Calculated properties

Task: estimate the HISS result for an O vacancy near the interface of amorphous HfO2 on amorphous In3GaZn2O8 (6.6 Å into the amorphous In3GaZn2O8 from interface 2, at a site bonded to 1 Ga + 1 In + 1 Zn, Fermi level at the VBM of amorphous In3GaZn2O8, against O2 molecules) (remark: one site in one model; the defect moves or rebonds away from this site; a nearby site is lower; a lower state of another sort isn't counted; not converged with the cell's size; a lower structure may be missing; not checked against measurements).
Answer: defect formation energy in charge state +2 -0.57 eV

Q: What does HISS give for F interstitial in amorphous In-Ga-O (In:Ga = 1:2) (site occupied as fluoride at defect charge -1, F bound 1.94 Å from Ga and 2.28 Å from In, electron chemical potential at the CBM, ½F2 reference state) (remark: a learned potential made the glass; not checked against measurements; one site in one model; includes a lasting rearrangement of the glass)?
A: The formation energy in charge state -1 is -4.29 eV.

Q: What does r²SCAN give for interstitial F in amorphous In-Zn oxide (In:Zn = 5:1) (at a site where it rests at charge -1 as a fluoride ion, with F bonded to In at 2.18 Å, In at 2.21 Å, In at 2.23 Å, Fermi level at the conduction band minimum, against ½F2) (remark: a learned potential made the glass; not checked against measurements; one site in one model)?
A: The formation energy in charge state -1 is -2.89 eV.

Task: estimate the HISS result for an extra H2O (molecular or dissociated to form two hydroxyls) in amorphous InGaZnO4 (at a site beside a void where it rests at charge 0 as two hydroxyls, with O bonded to Ga at 1.83 Å, Zn at 1.92 Å, and O bonded to Ga at 1.91 Å, In at 2.11 Å, Fermi level at the conduction band minimum, against water vapour) (remark: a learned potential made the glass; not checked against measurements, and a related check on crystals missed; without dispersion; one site in one model; includes a lasting rearrangement of the glass).
Answer: formation energy in charge state 0 -1.70 eV

Q: What does RPBE//rev-vdW-DF2 give for adsorbed CHC(C)NH2 on Co(0001) (remark: the same calculation in rev-vdW-DF2 missed its lab check)?
A: The formation energy E_f with respect to gaseous CH4, NH3 and H2 is 5.14 eV.

Task: estimate the r²SCAN+rVV10//rev-vdW-DF2 result for SiBr2Cl on Si-terminated Mo5Si3(110) (remark: the same calculation in rev-vdW-DF2 missed its lab check).
Answer: ΔE_form (ref. HCl(g), SiH4(g), HBr(g), H2(g)) -3.66 eV

Task: estimate the RPBE//rev-vdW-DF2 result for AlH(acac) adsorbed on Ir(111) (acac: acetylacetonate) (remark: the same calculation in rev-vdW-DF2 missed its lab check).
Answer: formation energy taking Al(s), CH4(g), H2O(g) and H2(g) as the reference states 2.86 eV

Task: estimate the RPBE//rev-vdW-DF2 result for adsorbed BBr on Mo(110) (remark: the same calculation in rev-vdW-DF2 missed its lab check).
Answer: formation energy E_f with respect to gaseous BH3, HBr and H2 -1.88 eV

Q: What does rev-vdW-DF2 give for atomic H adsorbed on Si-terminated CoSi2(111) precovered with 1.3 Co(Cp) per nm² (lateral cell area: 1.49 nm²) (remark: this method missed its lab check on clean surfaces)?
A: The formation energy E_f with respect to gaseous H2 is -0.29 eV.

Q: What does HSE give for a Si vacancy near the interface of SiO2 on Si(001) (model 3) (2.0 Å into the Si from interface 2, at a site bonded to 4 Si, Fermi level at the VBM of Si, against Si) (remark: one site in one model; the defect moves or rebonds away from this site; includes a wider rearrangement of the stack; not checked against measurements)?
A: The defect formation energy in charge state -2 is 5.31 eV.

Task: estimate the rev-vdW-DF2 result for adsorbed H atom on I-precovered Rh(111), I precoverage 4.0 × 10¹⁴ cm⁻² (lateral cell area: 1.01 nm²) (remark: this method missed its lab check on clean surfaces).
Answer: formation energy E_f with respect to gaseous H2 -0.37 eV and E_ads − E_ads(clean surface), positive if weaker 0.15 eV

Task: estimate the RPBE//rev-vdW-DF2 result for TaCpN adsorbed on N-terminated ε-TaN(10-11) (remark: the same calculation in rev-vdW-DF2 missed its lab check).
Answer: formation energy taking Ta(s), CH4(g), NH3(g) and H2(g) as the reference states 4.44 eV

Task: estimate the rev-vdW-DF2 result for CH2C(C)O adsorbed on Pt(111) (remark: this method missed its lab check).
Answer: formation energy E_f with respect to gaseous CH4, H2O and H2 3.84 eV

Q: What does RPBE//rev-vdW-DF2 give for iPr-amd adsorbed on Ni/Si-terminated NiSi(010) (axes b < a < c) (iPr-amd: N,N'-diisopropylacetamidinate) (remark: the same calculation in rev-vdW-DF2 missed its lab check)?
A: The formation energy E_f with respect to gaseous CH4, NH3 and H2 is 7.77 eV.

Q: What does rev-vdW-DF2 give for Mo((CH3)3CN) adsorbed on Si-terminated hexagonal MoSi2(10-11) (remark: this method missed its lab check)?
A: The formation energy taking Mo(s), CH4(g), NH3(g) and H2(g) as the reference states is 2.25 eV.

Q: What does HSE give for an O vacancy near the amorphous Al2O3/β-Ga2O3(-201) interface (3.4 Å into the amorphous Al2O3 from interface 2, at a site bonded to 3 Al, Fermi level at the VBM of β-Ga2O3, against O2 molecules) (remark: one site in one model; a nearby site is lower; a lower state of another sort isn't counted; a lower structure may be missing; not checked against measurements)?
A: The defect formation energy in charge state +2 is -1.79 eV.

Task: estimate the r²SCAN result for a substitutional chlorine impurity (Cl_O) in amorphous In-Ga-Zn-O of composition In:Ga:Zn = 1:2:1 (original site bonds O–Ga 1.85 Å, O–Zn 1.94 Å, O–In 2.27 Å, E_F = E_CBM, chemical potentials from ½Cl2 and ½O2) (remark: a learned potential made the glass; not checked against measurements; one site in one model; in a larger cell the conduction band may take its electrons).
Answer: formation energy in charge state -1 2.67 eV

Task: estimate the r²SCAN+rVV10//rev-vdW-DF2 result for adsorbed CCHCC on Ru(0001) (remark: the same calculation in rev-vdW-DF2 missed its lab check).
Answer: ΔE_f [CH4(g)/H2(g) reference] 5.26 eV

Task: estimate the HSE06 (relaxed in HSE06) result for O interstitial in amorphous In-Ga-O (In:Ga = 2:1) (at a site where it rests at charge 0 as a peroxide ion, with O bonded to In at 2.14 Å, In at 2.15 Å, and O bonded to In at 2.27 Å, In at 2.28 Å, In at 2.63 Å, Fermi level at the conduction band minimum, against ½O2) (remark: a learned potential made the glass; not checked against measurements, and a related check on crystals missed; one site in one model).
Answer: formation energy in charge state -2 -0.55 eV

Q: What does RPBE//rev-vdW-DF2 give for adsorbed Cu(C2H5) on Cu(111) (remark: the same calculation in rev-vdW-DF2 missed its lab check)?
A: The formation energy w.r.t. Cu(s) + CH4(g) + H2(g) is 2.45 eV.

Q: What does HISS give for a substitutional nitrogen impurity (N_O) in amorphous In-Ga-Zn-O of composition In:Ga:Zn = 5:1:6 (fourfold oxygen site, In–O bonds of 1.99, 2.19, 2.20 and 2.24 Å before substitution, ε_F at the CBM, ½N2 and ½O2 as references) (remark: a learned potential made the glass; not checked against measurements, and a related check on crystals missed; a single hole may be bound too weakly; one site in one model)?
A: The formation energy in charge state 0 is 5.07 eV.

Task: estimate the HSE result for F on O's site in amorphous In-Ga-Zn oxide (In:Ga:Zn = 4:1:1) (at an O site originally bonded to Ga at 1.98 Å, In at 2.11 Å, In at 2.23 Å, In at 2.43 Å, Fermi level at the conduction band minimum, against ½F2 and ½O2) (remark: a learned potential made the glass; not checked against measurements; one site in one model).
Answer: formation energy in charge state +1 -1.29 eV

Task: estimate the r²SCAN result for a substitutional fluorine impurity (F_O) in amorphous In-Ga-Zn-O of composition In:Ga:Zn = 2:1:2 (on the oxygen site formerly bound to zinc at 1.88 Å, gallium at 2.07 Å and indium at 2.16 and 2.34 Å, Fermi energy at the conduction band edge, with respect to ½F2 and ½O2) (remark: a learned potential made the glass; not checked against measurements; one site in one model; in a larger cell the conduction band may take its electrons).
Answer: formation energy in charge state -1 0.52 eV

Q: What does RPBE//rev-vdW-DF2 give for C2 on Al-terminated θ-CuAl2(001) (remark: the same calculation in rev-vdW-DF2 missed its lab check)?
A: The ΔE_f [CH4(g)/H2(g) reference] is 4.19 eV.

Task: estimate the optB88-vdW//rev-vdW-DF2 result for CCC adsorbed on Si-terminated IrSi(011) (axes b < a < c) (remark: the same calculation in rev-vdW-DF2 missed its lab check).
Answer: ΔE_f [CH4(g)/H2(g) reference] 6.38 eV

Q: What does r²SCAN+rVV10//rev-vdW-DF2 give for CH2CHCHC adsorbed on N/Ti-terminated TiN(100) (remark: the same calculation in rev-vdW-DF2 missed its lab check)?
A: The ΔE_f [CH4(g)/H2(g) reference] is 5.85 eV.

Task: estimate the HSE06 (relaxed in HSE06) result for F on O's site in amorphous In-Ga-Zn oxide (In:Ga:Zn = 4:2:3) (at an O site originally bonded to In at 2.07 Å, In at 2.10 Å, In at 2.17 Å, Fermi level at the conduction band minimum, against ½F2 and ½O2) (remark: a learned potential made the glass; not checked against measurements; one site in one model).
Answer: formation energy in charge state +1 -1.42 eV

Task: estimate the RPBE//rev-vdW-DF2 result for atomic Si adsorbed on Si-terminated TaSi2(10-12) (remark: the same calculation in rev-vdW-DF2 missed its lab check).
Answer: ΔE_f [SiH4(g)/H2(g) reference] -0.15 eV

Task: estimate the HSE result for O interstitial in amorphous In-Ga-O (In:Ga = 1:1) (at a site where it rests at charge 0 as a peroxide ion, with O bonded to Ga at 1.89 Å, In at 2.21 Å, and O bonded to In at 2.15 Å, Ga at 2.27 Å, In at 2.37 Å, Fermi level at the conduction band minimum, against ½O2) (remark: a learned potential made the glass; not checked against measurements, and a related check on crystals missed; a single hole may be bound too weakly; one site in one model).
Answer: formation energy in charge state -1 0.61 eV

Task: estimate the HISS result for a substitutional fluorine impurity (F_O) in amorphous In-Ga-Zn-O of composition In:Ga:Zn = 1:4:1 (in place of an O atom that had three Ga neighbors at 1.80, 1.81 and 2.03 Å, Fermi level at the bottom of the conduction band, with 1/2 F2 and 1/2 O2 as references) (remark: a learned potential made the glass; not checked against measurements; one site in one model).
Answer: formation energy in charge state +1 -0.08 eV

Q: What does HSE give for chlorine interstitial (Cl_i) in a-In-Ga-Zn-O with In:Ga:Zn = 5:1:3 (site optimized at q = -1 to chloride, Cl bound to In neighbors at 2.71 Å, 2.76 Å and 2.85 Å, ε_F at the CBM, Cl chemical potential from ½Cl2) (remark: a learned potential made the glass; not checked against measurements; one site in one model)?
A: The formation energy in charge state -1 is -1.06 eV.

Task: estimate the DD-PBE0 result for Cl_O in amorphous In-Ga oxide (In:Ga = 3:1) (O site with d(O–Ga) = 1.97 Å and d(O–In) = 2.12, 2.19, 2.32 Å in the defect-free cell, ε_F at CBM, μ = ½E(Cl2) and ½E(O2)) (remark: a learned potential made the glass; not checked against measurements; one site in one model; includes a lasting rearrangement of the glass).
Answer: formation energy in charge state -1 3.14 eV